DFT results

Formula  Space group  measured  Method  K$_0$ [GPa]
Mg$_3$Ni$_2$  P4$_2$/mnm, tetragonal  -  r2SCAN  76
Sc4In2O  I4/mmm  -  r2SCAN  83
LiMgInTeO$_6$  R3, rhombohedral  -  r2SCAN  146
Ni$_3$Ga$_3$Bi  P$\bar{3}$m1, trigonal  -  r2SCAN  66
Ti2Ir  I4/mmm  -  r2SCAN  194
ScTe  P4/nmm  -  PBEsol  64
TaV$_4$C$_5$  I4/m, tetragonal  -  r2SCAN  313
TaAsO$_5$  Ama2, orthorhombic  -  r2SCAN  42
Rb$_7$InBr$_4$F$_4$  R3m, rhombohedral  -  r2SCAN  19
ScIr7  Fm-3m  -  r2SCAN  323
MgNiInTaO$_6$  R3, rhombohedral  -  r2SCAN  180
BaSi$_6$ON$_8$  Imm2, orthorhombic  -  r2SCAN  180
Ti$_3$C$_2$N  P4/nmm, tetragonal  -  r2SCAN  273
ceria (ceric oxide)  Fm$\bar{3}$m, cubic  bulk modulus 220 GPa (fluorite)  r2SCAN  192
Mn2RuSn  I-4m2  -  r2SCAN  135
ThTiN$_2$  Pnma, orthorhombic  -  r2SCAN  218